According to r2SCAN+rVV10, the reaction [C4H7O2]* + Hf(NMe2)4 → NMe2* + [C4H7O2]Hf(NMe2)3 (Hf(NMe2)4 = tetrakis(dimethylamido)hafnium) at a full inhibitor layer of butanoic acid (bound by nPrCOOH + OH* → C4H7O2* + H2O; 3.4 per nm²), less one molecule per cell, on amorphous SiO2 with 4.1 OH per nm² (1.45 nm² cell) (remark: not checked against measurements; a higher saddle may lie on the way; an unconfirmed saddle; one patch of a glass that a learned potential made; the slab has a lower form) has an E_TS relative to the separated reactants of 0.18 eV and a surface reaction barrier starting from the adsorbed state of 1.21 eV.